[DFT-PBEsol] TiRuIrSn (I-4m2) (remark: without LO-TO splitting): highest zone-center phonon = 243 cm⁻¹